Simulation summary

With PBEsol, we obtain for CrCu3 [Pm-3m] a total magnetic moment per atom of 0.00 Bohr magnetons per atom. Calculations on CaCoF6 [R-3m] (on the lattice of BaCoF6) with mBEEF yield a total magnetic moment per atom of 0.62 Bohr magnetons per atom. With r²SCAN+D3(BJ), we obtain for 1T-vanadium diselenide (biaxial ε∥ = +0.8%, (0001) plane) a total magnetic moment per atom of 0.36 Bohr magnetons per atom. Calculations on intermetallic RhNi2Ag3 [P4/mmm, #123] (at the lattice parameters of RhNi2Zn3) with PBEsol+SOC yield a total magnetic moment per atom of 0.20 Bohr magnetons per atom. Calculations on NaMnSb [P4/nmm] with r2SCAN (remark: not the ground state) yield a total magnetic moment per atom of 1.66 Bohr magnetons per atom. With PBEsol, we obtain for intermetallic ScCo2Cd [C2/m, #12] a total magnetic moment per atom of 0.18 Bohr magnetons per atom. Calculations on intermetallic MoNbAl6 [C2/m, #12] with r2SCAN yield a total magnetic moment per atom of 0.08 Bohr magnetons per atom. Calculations on Cu2MoBr6 (copper molybdenum bromide) [R-3, #148] (biaxial ε∥ = +2.4%, (0001) plane) with HSE06+D3(BJ) yield a total magnetic moment per atom of 0.22 Bohr magnetons per atom. With PBEsol, we obtain for intermetallic Co4MnFe3 [Im-3m, #229] a total magnetic moment per atom of 2.26 Bohr magnetons per atom. With r2SCAN, we obtain for L21 Co2FeAl (-1.5% [111] uniaxial strain) a total magnetic moment per atom of 1.25 Bohr magnetons per atom. In experiments on unstrained Co2FeAl (Fm-3m), the saturation moment per atom is 1.38 μB. With r²SCAN+SOC, we obtain for L10 CrPt a total magnetic moment per atom of 0.00 Bohr magnetons per atom. With PBEsol+SOC, we obtain for Fe1 O1 Pd1 Te1 [P4/nmm, #129] (-1.5% [110] uniaxial strain, lateral dimensions fixed) a total magnetic moment per atom of 0.76 Bohr magnetons per atom.